A N substitutional on O (site 1 of 4) in WRe2O9 [P4/mmm] (11.1% N doping) was studied in r²SCAN (remark: doubtful), where its density of states within about 0.4 eV of the Fermi energy equals 0.164 states/eV per atom. ordered LiLaIn5.5Ga0.5 [Fmm2] was studied in r²SCAN, where its density of states within about 0.4 eV of the Fermi energy equals 0.434 states/eV per atom and its ΔE_mix vs. P4/mmm LiLaIn6 and P4/mmm LiLaGa6 equals 8.873 meV atom⁻¹.